Calculated properties

According to ωB97M-V/SMD//B3LYP-D4 with no outer waters, the aqueous conversion of [CaBr(H2O)6]⁺ (capped octahedral, singlet) to [CaBr(H2O)5]⁺ (octahedral, singlet) (balanced by liquid water) (remark: not checked against measurements) has a standard Gibbs energy change at 25 °C of -0.3 kJ/mol.